Formula & System & Method & Remark & Largest deviation of a cell angle from 90° [degrees] \\
\hline
BaTiO$_3$ in the perovskite structure with 4 Ca and 4 Hf substituting for Ba and Ti, respectively, per 8 f.u. & one quasi-random cell, stress-free, space group P1, pseudocubic axes a ≤ b ≤ c & LDA & not checked against measurements; the perovskite cell's tilts and polarity may come from its cation order & 0.1 \\